LiCmPo₂ (R3̄m) by r2SCAN+rVV10 => m_n* parallel to the (001) plane 0.39 m_e, m_e* along c 0.64 m_e
Ag₆InGa₅ (C2/m) by r2SCAN => ε_1 at 633 nm -27, imaginary part of the relative permittivity at 633 nm 18